| Formula | Space group | System | Method | Remark | Result |
|---|---|---|---|---|---|
| Pd₃Au | Pm3̄m | in the Ag₃Au lattice | PBEsol | doubtful | mean carrier speed at the Fermi energy 2.248 10⁵ m/s |
| rutile vanadium dioxide | - | - | HSEsol | - | largest single-site spin moment (m_max) 0.843 μB |
| gallium selenide (GaSe) | - | ultrathin sheet, +3% in-plane uniaxial strain perpendicular to the shortest lattice vector, other dimensions fixed | PBE | - | ionization potential (IP) 5.74 eV |
| SnZn₃O₄ | P3m1 | - | AM05 | doubtful: so small a gap may close between the k-points | calculated energy band gap 0.05 eV |
| ScAlO3 | R32 | - | SevenNet-l3i5 (machine-learned potential) | - | lowest ω_opt(Γ) (< 0 if imaginary) 197.0 cm^-1 |
| SrSc₂ZrO₆ | R32 | - | r2SCAN | - | calculated minimum vertical band gap 3.688 eV |
| FeCoNi | P3m1 | -1.5% uniaxial strain along [0001] | PBEsol | - | volume 10.5 Å³ per atom |
| CuAu-ordered Al₀.₅Ga₀.₅N | P4̄m2 | +2% biaxial strain parallel to (001), zero out-of-plane strain | r²SCAN+D3(BJ) | - | lowest ω_opt(Γ) (< 0 if imaginary) 263.8 cm^-1 |
| K2NiF4-type Sr₂ZrO₄ | - | at p = 4 GPa | PET-MAD-S 1.6 (machine-learned potential) | - | volume 15.0 Å³ per atom |
| In₄Al₄NP₇ | Cm | - | PBE | - | E_f -0.36 eV per atom |
| TiVO₄ | P2₁/c | - | vdW-DF-C09 | - | largest single-site spin moment (m_max) 0.827 μB |
| Zn2STe | R3m | - | r2SCAN | - | volume 23.7 Å³ per atom |
| TaNb₂Co₈Ni | Pmm2 | - | r2SCAN | - | total magnetic moment per atom 0.38 μ_B/atom |
| Hg3SSe2 | I-4m2 | on the lattice of Cd3SSe2 | PBEsol | - | bulk modulus 62 GPa |
| SiMoO₅ | Amm2 | - | PBEsol | - | E_f -2.02 eV per atom |
| NaBaHfBiO6 | P4/nmm | - | PBE | - | calculated energy band gap 1.23 eV |